gaseous Mo(MeCp)2, name: bis(methylcyclopentadienyl)molybdenum by G0W0@ωB97X-D3(BJ)//ωB97X-D3(BJ) (remark: not checked against measurements) => binding energy of occupied level 19 (counted from the highest, with levels of like energy grouped) 16.5 eV, binding energy of occupied level 20 (counted from the highest, with levels of like energy grouped) 17.4 eV, binding energy of occupied level 21 (counted from the highest, with levels of like energy grouped) 17.8 eV, binding energy of occupied level 22 (counted from the highest, with levels of like energy grouped) 21.2 eV, binding energy of occupied level 23 (counted from the highest, with levels of like energy grouped) 22.2 eV, binding energy of occupied level 24 (counted from the highest, with levels of like energy grouped) 23.7 eV
gaseous SiCl2(OiPr), name: dichloro(isopropoxo)silicon by G0W0@ωB97X-D3(BJ)//ωB97X-D3(BJ) (remark: not checked against measurements) => binding energy of occupied level 19 (counted from the highest, with levels of like energy grouped) 20.2 eV, binding energy of occupied level 20 (counted from the highest, with levels of like energy grouped) 20.3 eV, binding energy of occupied level 21 (counted from the highest, with levels of like energy grouped) 23.0 eV, binding energy of occupied level 22 (counted from the highest, with levels of like energy grouped) 25.2 eV, binding energy of occupied level 23 (counted from the highest, with levels of like energy grouped) 25.2 eV, binding energy of occupied level 24 (counted from the highest, with levels of like energy grouped) 25.8 eV